DFT results

| Formula | Space group | Case | Theory | Remark | ω_max(Γ) [cm⁻¹] |
|---|---|---|---|---|---|
| orthorhombic CsAuZnTe2 | Cmme, no. 67 | - | HSE06 | without LO-TO splitting | 191 |
| tetragonal NbTiZnIn | P4mm, no. 99 | - | HSE06 | without LO-TO splitting | 243 |
| delta′-Ti2N | I41/amd, no. 141 | - | PET-OMat-S (machine-learned potential) | without LO-TO splitting | 615 |
| trigonal CaScCu2Pb2 | P-3m1, no. 164 | +1.5% (0001) biaxial strain | r2SCAN | without LO-TO splitting | 212 |
| tetragonal Ag8Al | I4/mmm, no. 139 | - | r2SCAN | without LO-TO splitting | 194 |
| monoclinic Y2S3 | C2/m, no. 12 | lattice parameters set to Sc2S3 values | PET-OMat-S (machine-learned potential) | without LO-TO splitting | 378 |
| tetragonal Ga2AlPAs2 | I-4m2, no. 119 | under 0.5 GPa pressure | PBEsol | without LO-TO splitting | 390 |
| tetragonal ordered Mg0.5Hg0.5Se | P-4m2, no. 115 | +3.6% (001) biaxial strain | WC | without LO-TO splitting | 274 |
| rhombohedral ordered Sn0.25Ge0.125Si0.625 | R3m, no. 160 | - | r2SCAN | without LO-TO splitting | 472 |
| orthorhombic Cd2Hg2SSe2Te | Amm2, no. 38 | - | r2SCAN | without LO-TO splitting | 251 |
| cubic MgTlBi | F-43m, no. 216 | - | WC | without LO-TO splitting | 191 |
| hexagonal CsZnAs | P63/mmc, no. 194 | - | PBEsol | without LO-TO splitting | 235 |
| MgCdSeS | I41md | - | r2SCAN | without LO-TO splitting | 267 |
| orthorhombic FrRb3Br4 | Cmmm, no. 65 | - | PBEsol+D4+SOC | without LO-TO splitting | 97 |
| cubic La3YO | Pm-3m, no. 221 | - | SevenNet-l3i5 (machine-learned potential) | without LO-TO splitting | 194 |
| rhombohedral MgSrNF | R3m, no. 160 | - | PET-MAD-S 1.6 (machine-learned potential) | without LO-TO splitting | 453 |